Simulation summary

layered LiCoO2 [R-3m] (-1.5% biaxial strain in the (11-20) plane, other dimensions held) was studied in DFT (PBEsol), where its softest optical mode frequency at q = 0 (negative if unstable) equals 268.6 cm⁻¹. Within vdW-DF-cx, wurtzite zinc monoselenide (+3% biaxial strain parallel to (0001)) is found to have a softest optical mode frequency at q = 0 (negative if unstable) of 60.40 cm⁻¹. tetragonal iridium(IV) oxide [P42/mnm, No. 136] (uniaxially strained by +2% along [001]) was studied in PET-OMAD-S (machine-learned potential), where its softest optical mode frequency at q = 0 (negative if unstable) equals 169.9 cm⁻¹. Within PET-OMat-S (machine-learned potential), orthorhombic ZrW2N3 [Immm, No. 71] is found to have a softest optical mode frequency at q = 0 (negative if unstable) of -151.5 cm⁻¹. Within PET-OMat-S (machine-learned potential), hexagonal Mg2Pt [P6222, No. 180] is found to have a softest optical mode frequency at q = 0 (negative if unstable) of 38.09 cm⁻¹. Within DFT-LDA, trigonal ordered Mg0.5Zn0.5O [P3m1, No. 156] (+0.5% biaxial strain parallel to (0001)) is found to have a softest optical mode frequency at q = 0 (negative if unstable) of 136.6 cm⁻¹ and a relative permittivity εr (electronic contribution, averaged over directions) of 3.724. Within SevenNet-l3i5+D3(BJ) (machine-learned potential), orthorhombic BaZrGe2O7 [Imma, No. 74] is found to have a softest optical mode frequency at q = 0 (negative if unstable) of -148.4 cm⁻¹. Within DFT (PBE), hexagonal Sc2ZrN2S2 [P-6m2, No. 187] is found to have a softest optical mode frequency at q = 0 (negative if unstable) of -125.7 cm⁻¹. Within DFT (PBEsol), tetragonal indium(II) sulfide [I4/mcm, No. 140] is found to have a softest optical mode frequency at q = 0 (negative if unstable) of -44.30 cm⁻¹. Within SevenNet-0 (machine-learned potential), cubic Tl2KVF6 [Fm-3m, No. 225] is found to have a softest optical mode frequency at q = 0 (negative if unstable) of -86.40 cm⁻¹. Within PET-OMat-S+D3(BJ) (machine-learned potential), monoclinic ordered Hf0.5Ti0.5Cl4 [P2, No. 3] is found to have a softest optical mode frequency at q = 0 (negative if unstable) of 43.54 cm⁻¹. hexagonal ordered InGa0.5Al0.5S3 [P-6m2, No. 187] (under 1 GPa) was studied in PET-OMAD-S (machine-learned potential), where its softest optical mode frequency at q = 0 (negative if unstable) equals -130.7 cm⁻¹. Within vdW-DF2, rock-salt SnP [Fm-3m] (-3% uniaxial strain along [001]) is found to have a softest optical mode frequency at q = 0 (negative if unstable) of -92.96 cm⁻¹. rhombohedral ordered Al0.6Ga0.4P0.6As0.4 [R3m, No. 160] was studied in PET-OMat-S (machine-learned potential), where its softest optical mode frequency at q = 0 (negative if unstable) equals 50.98 cm⁻¹. Within WC, hcp elemental ruthenium (under biaxial strain of -3.6% in the (11-20) plane, other dimensions fixed) is found to have a softest optical mode frequency at q = 0 (negative if unstable) of 228.0 cm⁻¹. Within rev-vdW-DF2, orthorhombic indium monobromide [Cmcm, No. 63] (uniaxially strained by +1% along [100]) is found to have a softest optical mode frequency at q = 0 (negative if unstable) of 23.02 cm⁻¹. Within DFT (PBEsol), cubic Be2MnCo [Fm-3m, No. 225] is found to have a softest optical mode frequency at q = 0 (negative if unstable) of 253.7 cm⁻¹. monoclinic ordered Sn0.3Ge0.4Si0.3 [Cm, No. 8] was studied in MACE-MPA-0 (machine-learned potential), where its softest optical mode frequency at q = 0 (negative if unstable) equals 53.88 cm⁻¹. Within PET-OMAD-S (machine-learned potential), MgAg2SnS4 [I-4] is found to have a softest optical mode frequency at q = 0 (negative if unstable) of 38.03 cm⁻¹. Within PET-OMAD-S (machine-learned potential), cubic YGa3 [Pm-3m, No. 221] (under 10 GPa) is found to have a softest optical mode frequency at q = 0 (negative if unstable) of 112.6 cm⁻¹. cubic Cr4C3N [Pm-3m, No. 221] was studied in DFT (PBEsol) (remark: not the ground state), where its softest optical mode frequency at q = 0 (negative if unstable) equals 161.1 cm⁻¹. tetragonal Fe2CoNi [P4/mmm, No. 123] was studied in DFT (PBE), where its softest optical mode frequency at q = 0 (negative if unstable) equals 173.3 cm⁻¹. hexagonal Zr7Nb2 [P-6m2, No. 187] was studied in PET-MAD-S 1.6 (machine-learned potential), where its softest optical mode frequency at q = 0 (negative if unstable) equals 55.36 cm⁻¹. Within GFN1-xTB (tight binding), white tin (elemental tin) (+2% biaxial strain parallel to (001)) is found to have a softest optical mode frequency at q = 0 (negative if unstable) of -53.60 cm⁻¹. tetragonal manganese disilicide [I4/mcm, No. 140] was studied in CHGNet 0.3.0 (machine-learned potential), where its softest optical mode frequency at q = 0 (negative if unstable) equals -77.89 cm⁻¹. Within PET-OMAD-S (machine-learned potential), orthorhombic ordered Cd1.5Zn1.5CTe [Cmm2, No. 35] is found to have a softest optical mode frequency at q = 0 (negative if unstable) of 12.82 cm⁻¹. rhombohedral ordered CdS0.6Se0.4 [R3m, No. 160] (+2% biaxial strain parallel to (0001)) was studied in Stillinger-Weber (force field), where its softest optical mode frequency at q = 0 (negative if unstable) equals 45.82 cm⁻¹. hexagonal Ru6PtNi [P-6m2, No. 187] was studied in MACE-MPA-0 (machine-learned potential), where its softest optical mode frequency at q = 0 (negative if unstable) equals 101.4 cm⁻¹. Within MACE-MPA-0 (machine-learned potential), orthorhombic ZrNb3O8 [C222, No. 21] is found to have a softest optical mode frequency at q = 0 (negative if unstable) of -73.74 cm⁻¹. tetragonal ordered K0.5Na0.5AlTe2 [I422, No. 97] (uniaxially strained by -1.5% along [001]) was studied in r2SCAN meta-GGA, where its softest optical mode frequency at q = 0 (negative if unstable) equals 11.77 cm⁻¹. orthorhombic FeCoB2 [Pmn21, No. 31] was studied in MACE-MPA-0 (machine-learned potential), where its softest optical mode frequency at q = 0 (negative if unstable) equals 183.9 cm⁻¹. Within DFT (PBEsol), cuprite red copper oxide (+0.8% biaxial strain parallel to (001)) is found to have a softest optical mode frequency at q = 0 (negative if unstable) of 60.68 cm⁻¹.